Computed values

LuAlO₃ (P2₁/m, monoclinic) / LDA / volume per atom 12.5 A^3/atom
Pt₄AgTiCu₄ (Pmmm, orthorhombic) / EAM (force field) (remark: doubtful: it relaxed to a cell whose proportions differ from the given one's by over 8%; without LO-TO splitting) / highest optical phonon frequency at Γ 263 1/cm
TiReSeTe3 (P3m1), on the lattice of TiZrSeTe3 / r2SCAN / mean density of states in a window of roughly ±0.2 eV centred on EF 0.564 states/eV per atom
wolframite-type InVO₄ / HSE06 / calculated band gap 3.04 eV
HfZrTiMnAl₃ (P3m1, trigonal) / mBEEF (remark: doubtful) / calculated band gap 0.00 eV
TaNbW6 (P4/mmm) / MACE-MPA-0 (machine-learned potential) / wavenumber of the lowest-lying optical phonon at the Brillouin zone centre (negative if imaginary) 125.0 1/cm
beta-BaZrP₂O₈ / HSE06 / a-axis lattice constant 5.273 angstrom / lattice parameter c 7.602 angstrom / ρ_calc 3.796 g/cc / mean NN distance 1.691 angstrom
CaLa₂AlO (P4/mmm, tetragonal) / HSE12s / bulk modulus 66 GPa
WMnMoAl (F4̄3m, cubic) / PBEsol / mean density of states in a window of roughly ±0.2 eV centred on EF 0.844 states/eV per atom / ⟨vF⟩ 2.801 10⁵ m/s / spin polarisation near the Fermi level -40.64 % / polycrystalline shear modulus in the Voigt-Reuss-Hill approximation 90.91 GPa / Hill Young's modulus EH 239.5 GPa / elastic stiffness c11 307.7 GPa
KGaGeSeS₃ (P1, triclinic) / HSE06 / bulk modulus 23 GPa
ZnO (F4̄3m, cubic) / r2SCAN / a-axis lattice constant 4.564 angstrom / ρ_calc 5.686 g/cc / mean NN distance 1.976 angstrom / smallest first-neighbour distance of zinc 1.976 angstrom / maximum distance from Zn to its first-shell neighbors 1.976 angstrom; vs lab value: a = 4.47 Å (zinc-blende); ZnO (P63mc): density 5.61 g/cm³ (bulk)
Ga6As5Sb (P-4m2) / r²SCAN+D3(BJ)-ATM / volume per atom 23.4 A^3/atom
HfCu₂Al (Fm3̄m, cubic), on the lattice of TiCu2Al / r2SCAN / wavenumber of the lowest-lying optical phonon at the Brillouin zone centre (negative if imaginary) 169.7 1/cm / electron-phonon coupling constant λ 0.296 / average distance an electron travels between collisions at 300 K 10.49 nm
NiCoO2 (R-3m), +3.6% biaxial strain in the (0001) plane / PBEsol / mean density of states in a window of roughly ±0.2 eV centred on EF 0.469 states/eV per atom / ⟨vF⟩ 2.202 10⁵ m/s / strain energy Es 22.44 meV per atom / mean biaxial stress (tension positive) 10.17 GPa
NaBrF₂ (P6₃/mmc, hexagonal) / CAM-B3LYP+SOC / calculated smallest direct gap 6.120 eV
K₂AlF₅ (P4/mmm, tetragonal) / r2SCAN / total (electronic + ionic) dielectric constant 5.2
Ba₂FeTaO₆ (Fm3̄m, cubic) / r²SCAN+rVV10 (remark: not the ground state) / volume per atom 13.2 A^3/atom
SiGe9 (Cm) / PBEsol / speed of sound (shear waves, polycrystal) 3.165 km/s / Debye temperature derived from elastic moduli 368.9 K
KLu2F7 (Cmmm) / MS-PBEl / volume per atom 16.8 A^3/atom
BiTeF (P6₃mc, hexagonal), +2% biaxial strain in the (0001) plane / PET-MAD-S 1.6 (machine-learned potential) / wavenumber of the lowest-lying optical phonon at the Brillouin zone centre (negative if imaginary) 10.92 1/cm
Cs₂Rb₂TlBr₅ (C2, monoclinic) / r2SCAN / polycrystalline shear modulus in the Voigt-Reuss-Hill approximation 5.89 GPa / Hill Young's modulus EH 15.38 GPa / largest normal-mode wavenumber at the simulation cell's Brillouin-zone center 97.03 1/cm / mixing energy relative to Cs₄TlBr₅ and Rb₄TlBr₅ in the I4 structure 5.369 meV per atom / νH 0.304 / longitudinal sound speed in the polycrystalline material 2.301 km/s
AgAuTe₂ (C2/m, monoclinic) / vdW-DF3-opt1 / mean density of states in a window of roughly ±0.2 eV centred on EF 0.306 states/eV per atom / ⟨vF⟩ 6.057 10⁵ m/s
spinel TiS₂, +4.5% shear strain between [110] and [001] / PBEsol / strain energy Es 4.747 meV per atom / τ 1.815 GPa
NbTi₂Ru₃ (P4/mmm, tetragonal) / HSE06 / elastic stiffness c33 428.5 GPa / elastic stiffness c44 99.95 GPa / νH 0.298 / longitudinal sound speed in the polycrystalline material 6.609 km/s / speed of sound (shear waves, polycrystal) 3.543 km/s / Debye temperature derived from elastic moduli 481.5 K